| Formula | System | Theory | Remark | Segregation energy from a substitutional site in bulk NiSi2 (negative if bound) [eV] |
|---|---|---|---|---|
| Ru substituting for Si at the Σ5 (310)[001] symmetric tilt grain boundary in fluorite NiSi2 | substituting for Si 1.8 Å from the boundary plane, one solute atom per 0.92 nm² | r2SCAN | not checked against measurements | 0.30 |